Computed values

## the reaction Cu(P(CH3)3)(Cp)* → Cu(cyclo[CCHCHCHCH])(P(CH3)3)* + H* on Al-terminated θ-CuAl2(001) precovered with 2.7 CH3CH(CH2)CH3 per nm², 1.83 nm² cell
harmonic transition-state theory on RPBE//rev-vdW-DF2 results
remark: the surface itself rearranges; a bond is so stretched that an adsorbate may be little more than its pieces; the layer rearranges into a higher form than its reference, and a lower one may exist; the barrier may be far too high, as the path may not begin at the reactant's lowest pose; the search may have missed a lower arrangement of the layer; may be too fast, as any rise to the separated fragments isn't counted; the reactant is unbound in this method, so this means little
log10 of the forward rate constant in s⁻¹ (200 °C): 11.4
log10 of the forward rate constant in s⁻¹ (300 °C): 12.0
log10 of the forward rate constant in s⁻¹ (400 °C): 12.5

## titanium disilicide [Cmcm], interstitial S, a further low-energy site, S surrounded by 3 Si and 2 Ti, offset 1.36 Å from the closest undisplaced Si position
r2SCAN results
remark: not checked against measurements
relative energy (above r2SCAN's most stable site, which has S next to 3 Si and 2 Ti; without zero-point energy): 0.00 eV

## the gas-phase abstraction Cu(acac)2 + Cl → Cu(CH3C(O)CHC(CH2)O)(acac) + HCl, acac: acetylacetonate
ωB97X-D3(BJ) results
activation entropy at 298 K and 1 bar (from separated reactants, triplet path): -107.6 J/(mol K)
zero-point contribution to the activation enthalpy (from separated reactants, triplet path): -18.1 kJ/mol

## amorphous indium-gallium oxide (2:1 In:Ga), O atom (bonded to 3 In and 1 Ga at 1.90 to 2.32 Å), non-defective cell, melt-quench realization 7
r2SCAN results
remark: such values missed their lab check; a learned potential made the glass
quadrupole coupling C_Q of ¹⁷O: -2.78 MHz
field-gradient asymmetry η: 0.84

## TaI5(ads) → TaI4(ads) + I(ads) on Al3Ta(110) (Al termination, H precoverage 17.2 nm⁻²), simulation cell of 1.4 nm² in the surface plane
RPBE//rev-vdW-DF2 results
remark: the surface itself rearranges; the search may have missed a lower arrangement of the layer; may include a further rebuilding of the surface; it binds differently on the clean surface
energy of the transition state less that on the clean surface, both relative to the gas: 0.66 eV

## amorphous In-Ga-Zn-O (In:Ga:Zn = 5:1:3), O atom (bonded to 1 In, 1 Ga and 1 Zn; 2.73 Å from the defect) at interstitial H (charge -1; as a hydroxyl; nearest metals Ga at 2.3 Å, Zn at 2.4 Å, In at 2.7 Å, Zn at 2.8 Å and In at 2.9 Å)
LAK on r2SCAN geometries results
remark: such values missed their lab check; a learned potential made the glass; it may ionize in a larger cell; metals trap two of the electrons, and in HSE06 such forms are almost never as stable as charge +1; includes a lasting rearrangement of the glass
quadrupole coupling C_Q of ¹⁷O: 5.02 MHz

## monoclinic ZrO2 [P21/c], Nb on Zr's site, net spin 1 μB at charge 0 and 2 μB at charge -1
DD-r2SCAN results
remark: such values missed their lab check
relaxation energy (charge 0, from the geometry of charge -1): 0.93 eV
Huang Rhys factor (charge 0, from the geometry of charge -1): 15
effective phonon energy (charge 0, along the 0/-1 configuration coordinate): 56 meV
relaxation energy (charge -1, from the geometry of charge 0): 0.90 eV
Huang Rhys factor (charge -1, from the geometry of charge 0): 15
effective phonon energy (charge -1, along the 0/-1 configuration coordinate): 53 meV

## first TS on the Ge–O cleavage pathway for F⁻ attack on the GeO2 model cluster Ge(OH)3-OGe(OH)3 in aqueous solution, 1 further explicit water, etchant at 1 mol/L, associative path; at this point: Ge-F forms
B3LYP-D4/C-PCM results
Ge-O distance (bond to the leaving group): 1.780 Å
magnitude of the imaginary frequency: 109 cm-1
Ge-F distance (forming bond): 2.486 Å
angle between the forming bond and the bond to the leaving group: 85 degrees

## Al4Sb3As [P-43m], Ta on Al's site, an ordered alloy
r2SCAN+rVV10 with HSE06 band edges results
remark: spin-orbit coupling matters here, and is left out; less sure for a partly filled d or f shell; a charge may not be stable
transition level above valence band (+2/+1): 0.16 eV
transition level below conduction band (+2/+1): 1.26 eV

## P absorbed interstitially just under the (111) surface of Mo, 1.9 P nm⁻², minimum-energy site for 2.15 Å ≤ depth ≤ 4.3 Å
rev-vdW-DF2 results
remark: this method missed its lab check on pure metals; run without spin, though it may be magnetic; metastable, as a structure with a displaced host atom lies over 1 eV lower
absorption energy (P taken from gaseous PH3 minus 3/2 H2, negative if exothermic): 3.06 eV
energy relative to P on the surface: 5.66 eV

## (Sr, W) co-doped monoclinic ZrO2 (P21/c) with 3.12% Sr and 3.12% W on the cation sites, unstressed, disorder represented by a single Zr30SrWO64 quasirandom cell
PBEsol results
remark: not checked against measurements
energy relative to the polar Pca21 phase: -43.6 meV per formula unit

## Si2H6 on unpassivated In0.5Ga0.5As(110), molecularly adsorbed at 0.69 per nm²
rev-vdW-DF2//r2SCAN+rVV10 results
remark: the same calculation in r2SCAN+rVV10 missed its lab check; the alloy is an ordered stand-in
adsorption energy (negative if bound): -0.50 eV

## zinc-blende Si0.5Ge0.5 [F-43m], B dopant on a Si site next to a missing Si atom, ordered compound, not a random alloy, M_tot(q = -2) = 1 μB, M_tot(q = -3) = 0 μB
DD-r2SCAN results
remark: the spin is unsure; the same atoms are lower as another defect; a lower electronic state was found; the pair isn't bound at some charges; a real capture probably passes through an excited state; such barriers missed their lab check, and real ones can be far lower
classical capture barrier from the configuration-coordinate curves (electron capture at charge -2): 0.05 eV
Marcus capture barrier (electron capture at charge -2): 0.05 eV
Marcus capture barrier (hole capture at charge -3): 0.86 eV

## amorphous In-Ga-Zn-O (In:Ga:Zn = 2:1:3), O atom (neighbours Ga at 1.84 Å (which has 4 O), Zn at 1.90 Å (4 O), Ga at 1.97 Å (5 O)), quenched structure 5, no defects, broadening of 1 eV, energy axis shifted so the ZnO peak matches experiment
r2SCAN with a full core hole results
remark: such values missed their lab check; a learned potential made the glass
onset of the O K-edge absorption (where the cross-section reaches 0.25 Mb): 532.41 eV
centroid of the O K-edge absorption (over 528 to 548 eV): 538.92 eV
peak energy of the O K-edge absorption (1st of 4 peaks): 534.1 eV
peak energy of the O K-edge absorption (2nd of 4 peaks): 536.3 eV
peak energy of the O K-edge absorption (3rd of 4 peaks): 539.7 eV
peak energy of the O K-edge absorption (4th of 4 peaks): 546.2 eV

## the gas-phase protolysis WOFI3 + HI → WOI4 + HF
r2SCAN-D4//ωB97X-D3(BJ) results
remark: the same calculation in ωB97M-V missed its lab check on transition metals' reaction enthalpies
reaction enthalpy at 298 K: 35.7 kJ/mol

## gallium arsenide, As-on-Ga antisite defect next to a Be dopant on a Ga site, charge 0, spin 1/2, about Cs symmetry, nucleus: Be with 4 As at 2.27 to 2.29 Å, part of the defect, 6.31 Å from the atom with the most spin
HSE06 results
principal ⁹Be hyperfine value (smallest in size): 0.23 MHz
principal ⁹Be hyperfine value (middle in size): -0.29 MHz
principal ⁹Be hyperfine value (largest in size): 0.31 MHz

## free-standing rock-salt (Fm-3m) MgO(100) slab with 7 cation layers, 3x3 cell, bare film, Be-doped at 1 Mg sites, cell area 79 Å², dopants in the central layers
r2SCAN+rVV10 results
remark: not checked against measurements
mean change on doping in the bond vectors of cation layer 1 (counted from the surface, mean of both faces): 0.01 Å
mean change on doping in the bond vectors of cation layer 2 (counted from the surface, mean of both faces): 0.01 Å
mean change on doping in the bond vectors of cation layer 3 (counted from the surface, mean of both faces): 0.04 Å
mean change on doping in the bond vectors of cation layer 4 (counted from the surface, mean of both faces): 0.12 Å

## titanium [P6_3/mmc], interstitial Ru
PBEsol on r2SCAN geometries results
remark: not checked against measurements
solution energy (against bulk Ru): 0.90 eV

## amorphous indium-zinc oxide (1:1 In:Zn), O atom (bonded to 3 In and 1 Zn; 2.62 Å from the defect) at an O vacancy with one H 2.0 Å away (charge -1; as H on metal; the missing O was bonded to 3 In and 1 Zn; the metals nearest to the vacant site are Zn at 1.5 Å, In at 2.0 Å, In at 2.3 Å, In at 2.8 Å and In at 3.0 Å)
r2SCAN results
remark: such values missed their lab check; a learned potential made the glass; it may ionize in a larger cell; metals trap two of the electrons, and in HSE06 such forms are almost never as stable as charge +1
quadrupole coupling C_Q of ¹⁷O: -2.32 MHz
field-gradient asymmetry η: 0.80

## hydroxylated monoclinic HfO2(-111) surface (2.3 terminal OH/nm², 2.3 bridging OH/nm²), F atom (in ClF, which has no bond to the surface; bonded to Cl; accepting an H bond from O) of reacted ClF3 (split into ClF2 (on Hf) and F (on Hf)), coverage 0.76 × 10¹⁴ cm⁻²
HSE06 ΔSCF on r2SCAN+rVV10 geometries results
remark: not checked against measurements; other products may be lower; less sure, as electrons probably drifted into a level that the hole pulls down
core-level F 1s binding-energy shift (relative to F bonded to Cl in gaseous ClF3, a mean over 3 such atoms): -2.72 eV

## cassiterite (tin dioxide), Re dopant on a Sn site, N↑ − N↓ equivalent to 1 μB at q = +2 and 2 μB at q = +1
r2SCAN results
mass-weighted displacement ΔQ between the charge states (+2/+1): 1.27 amu^½ Å
largest displacement of an atom between the charge states (+2/+1): 0.07 Å

## the reaction CH3CH2CH2CH* → CH3CH2CH2C* + H* on Al/Ru-terminated RuAl(110)
r2SCAN+rVV10//rev-vdW-DF2 results
remark: the same calculation in rev-vdW-DF2 missed its lab check; no saddle was found on the path; the slab's lower magnetic state isn't used
energy of the proposed path's top above the adsorbed reactant: 0.23 eV

## wurtzite AlN [P63mc], Ge on Al's site next to a vacancy of N, net spin 1 μB at charge +1 and 0 μB at charge 0
HSE06 + one-dimensional multiphonon theory results
remark: other routes probably dominate; such values missed their lab check badly, and real capture can be far faster
direct multiphonon capture cross-section at 300 K (electron capture at charge +1): 3.3e-19 cm²
direct multiphonon capture cross-section at 150 K (electron capture at charge +1): 1.9e-19 cm²
direct multiphonon capture cross-section at 450 K (electron capture at charge +1): 9.6e-19 cm²
direct multiphonon capture coefficient at 300 K (electron capture at charge +1): 7.1e-12 cm³/s
activation energy of the capture cross-section near 300 K (electron capture at charge +1): 0.05 eV

## W [Pm-3n], Au migration by the vacancy mechanism, on W's site, paired with a vacancy of W
r2SCAN results
remark: this method missed its lab check on differences between solutes
activation energy of diffusion with equilibrium vacancies: 6.73 eV
activation energy of diffusion at a fixed vacancy concentration: 2.97 eV

## otherwise hydrogen-terminated 4H-SiC(0001) surface, reaction F* + H* → HF(g) (recombinative desorption) at two neighbouring top atoms (Si-F and Si-H), periodic cell with a 0.98 nm² cross section
HSE06-D3(BJ)//r2SCAN+rVV10 results
remark: not checked against measurements
reaction energy (to the separated products): 4.54 eV

## InAlP2 (P-4m2) with C on 12.5% of the In sites (1.4×10²¹ cm⁻³), ordered alloy, periodic array of neutral dopants, at the undoped r2SCAN lattice, site symmetry m, no spin-orbit coupling
LAK on r2SCAN geometries results
remark: not checked against measurements; another form is close in energy, and other methods may prefer it
magnetic moment per dopant: 1 μB
magnetic moment on C: 0.37 μB
magnetic moment on C's neighbors: 0.04 μB

## the reaction SiBrI* → SiI* + Br* on Si-terminated ZrSi2(021) (axes c < a < b)
rev-vdW-DF2 results
Br-Si distance in the transition state (breaking bond): 3.13 Å
magnitude of the transition state's imaginary frequency (rigid slab): 25 cm-1
net Bader charge on the adsorbate in the transition state: -0.82 e
zero-point correction to the forward barrier: -0.01 eV

## nickel disilicide [Fm-3m], diffusion of interstitial Al
r2SCAN results
Bader charge of Al (in the lowest state): 2.19 e
magnetic moment of Al (in the lowest state): 0 μB
relaxation volume (in the lowest state): 19.0 Å³
shortest Al-Ni distance (in the lowest state): 2.37 Å
shortest Al-Si distance (in the lowest state): 2.57 Å

## zinc-blende InP [F-43m], Mn on In's site, in its lowest form at each charge
HSE06 results
change in formation energy at a hydrostatic volume change of -1.5% (charge -1, Fermi level at the valence band top): -40 meV
change in formation energy at a hydrostatic volume change of +1.5% (charge -1, Fermi level at the valence band top): 36 meV
change in formation energy at -2% biaxial strain in the (001) plane in the most favourable orientation (charge -1, Fermi level at the valence band top): -131 meV
change in formation energy at +2% biaxial strain in the (001) plane in the most favourable orientation (charge -1, Fermi level at the valence band top): -88 meV
change in formation energy at -1% strain under uniaxial stress along [110] in the most favourable orientation (charge -1, Fermi level at the valence band top): -64 meV
change in formation energy at +1% strain under uniaxial stress along [110] in the most favourable orientation (charge -1, Fermi level at the valence band top): -22 meV

## W in place of an interfacial Ni atom in the NiAl(110)/Ru(0001) coincidence cell, A = 0.93 nm² per solute, coincidence lattice of 8:15 surface meshes, azimuthal rotation 30°, Ru strained by -0.2% and -2.2%
PBEsol results
remark: the same calculation in r2SCAN missed its lab check; an idealized interface, with no sites tried inside the Ru; the conductor would break within itself first
Rice-Wang change in the work of separation per solute atom (negative if embrittling) (solute on the Ru fracture surface): 1.20 eV

## amorphous Ga-Zn oxide (Ga:Zn = 1:1), O atom (bonded to 2 Ga and 1 Zn; 2.93 Å from the defect) at an O vacancy (charge 0; the missing O was bonded to 2 Ga and 1 Zn; nearest metals Zn at 1.5 Å, Ga at 1.6 Å, Ga at 2.5 Å, Zn at 3.0 Å and Ga at 3.3 Å)
r2SCAN results
remark: such values missed their lab check; a learned potential made the glass
quadrupole coupling C_Q of ¹⁷O: 6.07 MHz
field-gradient asymmetry η: 0.29

## perovskite SrHfO3:Zn,Nb (1 Zn_Hf + 2 Nb_Hf per 8 f.u.), most favorable arrangement found, cell and ions relaxed, space group P-1, referred to pseudo-cubic axes a ≤ b ≤ c
PBEsol results
remark: the same calculation in r2SCAN+rVV10 missed its lab check
soft-mode frequency along a: 86 cm-1
soft-mode frequency along b: 129 cm-1
soft-mode frequency along c: 157 cm-1
soft-mode share of the ionic permittivity along a: 0.10
soft-mode share of the ionic permittivity along b: 0.11
soft-mode share of the ionic permittivity along c: 0.19